DFT results

Compound & Space group & Theory & Volume [Å³ per atom] \\
\hline
SnAs2S & Pmn2_1, no. 31 & vdW-DF-cx & 22.7 \\